formula & space group & system & method & result & observed \\
\hline
MgZn2P2 & F-43m & - & HSEsol & formation energy from the elements -0.39 eV/atom & - \\
tetragonal Ti$_{6}$Sb$_{2}$H & P$\bar{4}$m2 & - & r2SCAN & maximum local magnetic moment 0.61 μ_B; magnetic polarization J 0.35 T; abs((N_↑ − N_↓)/(N_↑ + N_↓)) at E$_{F}$ 35 %; energetic preference for ferromagnetism over the lowest-lying alternative ordering 21 meV per magnetic atom & - \\
Cs2NiCdH6 & Fm-3m & - & r²SCAN+rVV10 & elastic shear modulus 11 GPa; modulus of elasticity 27 GPa & - \\
monoclinic TlCu$_{3}$Se$_{2}$ & C2/m & - & r2SCAN & ρ 7.78 g/cm³; formation energy with respect to competing phases 20 meV atom⁻¹; cohesive energy of the solid 3.38 eV/atom & - \\
Cs4FeS2I2 & Cmmm & - & r²SCAN+rVV10 & ρ 4.09 g/cm³; formation energy with respect to competing phases 48 meV atom⁻¹; cohesive energy of the solid 3.29 eV/atom & - \\
monoclinic MnHg$_{7}$O$_{2}$ & C2/m & - & r2SCAN & maximum local magnetic moment 2.97 μ_B; magnetic polarization J 0.00 T; abs((N_↑ − N_↓)/(N_↑ + N_↓)) at E$_{F}$ 0.0 %; energetic preference for ferromagnetism over the lowest-lying alternative ordering -12 meV per magnetic atom & - \\
hexagonal Gd$_{3}$AgGa$_{5}$ & P$\bar{6}$2m & - & r2SCAN & maximum local magnetic moment 7.19 μ_B; magnetic polarization J 0.00 T; abs((N_↑ − N_↓)/(N_↑ + N_↓)) at E$_{F}$ 0.0 %; energetic preference for ferromagnetism over the lowest-lying alternative ordering -1 meV per magnetic atom & - \\
tetragonal Cs$_{2}$CdRuTe$_{4}$ & I$\bar{4}$2m & - & r²SCAN+rVV10 & ρ 5.48 g/cm³; formation energy with respect to competing phases 284 meV atom⁻¹; cohesive energy of the solid 3.00 eV/atom & - \\
KCN & I4mm & - & r2SCAN & formation energy from the elements -0.37 eV/atom & KCN (Fm-3m): formation enthalpy -113 kJ/mol (298 K) \\
rhombohedral AgCrSe$_{2}$ (silver chromium diselenide) & R3m & - & r²SCAN+rVV10 & ρ 6.33 g/cm³; formation energy with respect to competing phases 1 meV atom⁻¹; cohesive energy of the solid 3.65 eV/atom & - \\
monoclinic HfNiBC & Pm & - & r2SCAN & formation energy from the elements -0.41 eV/atom & - \\
LuCu2Al & R-3m & - & r2SCAN & formation energy from the elements -0.38 eV/atom & - \\
IrVO4 & P21212 & - & HSE06 & calculated minimum direct band gap 1.21 eV & - \\
rhombohedral YZnPO & R$\bar{3}$m & - & r²SCAN+rVV10 & volume 16.3 Å³/atom & - \\
orthorhombic K$_{2}$Mn$_{4}$GeS$_{3}$ & Amm2 & - & r2SCAN & ρ 3.44 g/cm³; formation energy with respect to competing phases 82 meV atom⁻¹; cohesive energy of the solid 3.63 eV/atom & - \\
hexagonal Mn$_{4}$AsTe$_{3}$ & P$\bar{6}$m2 & double counting: following, kelvin: 600 & PBEsol+DMFT at 600 K, paramagnetic & DMFT bandgap E$_{g}$ in the PM phase 0.0 eV; largest persistent on-site moment along one axis in the paramagnetic DMFT solution 4.7 μ_B; maximum DMFT instantaneous local moment √⟨m_z²⟩ 4.73 μ_B & - \\
hexagonal BaPtBi & P$\bar{6}$m2 & - & r2SCAN & formation energy from the elements -0.89 eV/atom & - \\
tetragonal Ca$_{5}$Mn$_{4}$O$_{9}$ & I4/mmm & - & r²SCAN+U & maximum local magnetic moment 4.28 μ_B; magnetic polarization J 0.00 T; energetic preference for ferromagnetism over the lowest-lying alternative ordering -20.6 meV per magnetic atom & - \\
rhombohedral ordered W$_{0.5}$Mo$_{0.5}$F$_{3}$ & R$\bar{3}$ & - & r²SCAN+U & calculated minimum direct band gap 4.10 eV & - \\
orthorhombic Au$_{2}$MnAl & Pmma & - & r2SCAN & ρ 12.14 g/cm³; formation energy with respect to competing phases 50 meV atom⁻¹; cohesive energy of the solid 3.75 eV/atom; D(E$_{F}$) 0.32 per eV per atom & - \\
orthorhombic Fe$_{3}$Se$_{4}$Br & Pmn2$_{1}$ & - & r²SCAN+rVV10 & maximum local magnetic moment 3.49 μ_B; magnetic polarization J 0.00 T; energetic preference for ferromagnetism over the lowest-lying alternative ordering -459 meV per magnetic atom & - \\
BaMgTeSe & P63mc & - & r²SCAN+rVV10 & ρ 4.26 g/cm³; formation energy with respect to competing phases 160 meV atom⁻¹; cohesive energy of the solid 3.94 eV/atom & - \\
Cs2PtXe & Fm-3m & - & HSE06 & calculated band gap E$_{g}$ 2.38 eV & - \\
rhombohedral Y$_{3}$PS$_{3}$ & R3c & - & r2SCAN & volume 21.1 Å³/atom & - \\